Crystal  Symmetry  Case  Method  Isotropic ¹³C hyperfine coupling a [MHz]  Axial ¹³C hyperfine coupling b (A∥ = a + 2b) [MHz]  Net spin on the atom (in its Voronoi cell) [electrons]
C  Fd-3m, No. 227  substitutional Zn dopant (Zn_C), charge 0, spin 1, about C2v symmetry, nucleus: C with 4 C at 1.53 to 1.55 Å, 2.34 Å from the atom with the most spin, mean of 6 alike  PBEsol on HSE06 geometries  11.2  2.49  0.037